PBE gives rhombohedral ordered Mg0.6Zn0.4O (space group No. 166) an average electron effective mass of 0.29 m_e.
rev-vdW-DF2 gives orthorhombic ordered InCl0.5I0.5 (space group No. 38) (ε_[010] = -1.5%, uniaxial) (remark: doubtful: the result may have an error that comes from the set-up or the analysis) an average electron effective mass of 0.25 m_e.
PBEsol predicts that Cd3SiO5 (space group P4/nmm) (+1% biaxial strain in the (001) plane) has an average electron effective mass of 0.24 m_e.
PBE gives monoclinic Ga2AlBN4 (space group No. 6) (-3% (001) biaxial strain, out-of-plane dimension fixed) an average electron effective mass of 0.37 m_e.